[GLLB-SC] Al1 Ga1 N2 (P3m1): electron effective mass m* = 0.24 m0
[r²SCAN] thorium titanate (C2/c): electron effective mass m* = 3.02 m0